Simulation summary

Q: What does r²SCAN+rVV10 give for Pt1 S3 Si1 (001) in C2/m?
A: The ionization potential is 6.04 eV.

Q: What does r²SCAN+rVV10 give for K2 N3 Re1 (100) in Cmcm?
A: The ionization potential is 2.69 eV.

Task: estimate the r2SCAN result for double perovskite Sr₂MgTeO₆ (101) in I4/m.
Answer: ionization potential 4.49 eV

Q: What does r²SCAN+rVV10 give for As1 Cs3 Te3 (100) in P2₁3?
A: The ionization potential is 3.81 eV.

Task: estimate the r²SCAN+U result for the (001) surface of MgNiO2 in I41/amd.
Answer: ionization potential 5.08 eV

Task: estimate the r2SCAN result for the (010) surface of CsVN2 in Cmce.
Answer: ionization potential 2.60 eV

Task: estimate the r2SCAN result for Nb1 O6 Pb1 Tl1 Zr1 (112̄0) in R3m.
Answer: ionization potential 5.70 eV

Task: estimate the r2SCAN result for Gd3 Ge4 Lu1 O14 (112̄0) in R3̄m.
Answer: ionization potential 5.79 eV

Q: What does r²SCAN+rVV10 give for Be1 Cd1 S2 (102) in I4̄2d?
A: The ionization potential is 6.51 eV.

Task: estimate the r²SCAN+D4 result for the (001) surface of SiS in Pnma.
Answer: ionization potential 5.08 eV

Q: What does r2SCAN give for B2 Be1 C1 N4 (110) in I4̄?
A: The ionization potential is 5.76 eV.

Task: estimate the r2SCAN result for B2 Cu2 S1 Se3 (210) in Pmn2₁.
Answer: ionization potential 5.17 eV